Calculations on the reaction HI* → H* + I* on Ru(0001) precovered with 2.9 tmm per nm² (1.02 nm² cell, tmm: trimethylenemethane) with RPBE//rev-vdW-DF2 (remark: any barrier to entering the layer is left out) yield a transition-state level on the energy profile, with the gas-phase reactant as zero of 1.23 eV.
With RPBE//rev-vdW-DF2, we obtain for HCOOH* → HCOO* + H* on Ir(111) with 1.9 hfac ligands per nm² preadsorbed (1.61 nm² cell, hfac: hexafluoroacetylacetonate) (remark: any barrier to entering the layer is left out) a transition-state level on the energy profile, with the gas-phase reactant as zero of 0.66 eV.
With RPBE//rev-vdW-DF2, we obtain for the reaction Rh(EtCp)(cod)* → Rh(cyclo[C(CHCH3)CHCHCHCH])(cod)* + H* on Rh(211) precovered with 7.9 O per nm² (1.78 nm² cell, cod: 1,5-cyclooctadiene) (remark: the barrier may be too high, as the path starts above the reactants' lowest state; the surface itself rearranges; the layer rearranges into a higher form than its reference, and a lower one may exist; any barrier to entering the layer is left out) a transition-state level on the energy profile, with the gas-phase reactant as zero of 1.82 eV.
Calculations on the reaction (CH3)3CNH2* → CH3C(CH2)(CH3)NH2* + H* on Mo(110) precovered with 5.3 I per nm² (1.12 nm² cell) with RPBE//rev-vdW-DF2 (remark: any barrier to entering the layer is left out) yield a transition-state level on the energy profile, with the gas-phase reactant as zero of 2.02 eV.
With optB88-vdW//rev-vdW-DF2, we obtain for Co(CH$_2$CHCH$_2$)(CO)$_3$* ⟶ Co(CH$_2$CHCH$_2$)(CO)$_2$* + CO* on Co/Si-terminated CoSi(100) with a N(CH$_3$)$_2$ areal density of 2.6 per nm² (A = 1.56 nm²) (remark: the same calculation in rev-vdW-DF2 missed its lab check on clean surfaces' barriers) a transition-state level on the energy profile, with the gas-phase reactant as zero of -1.50 eV.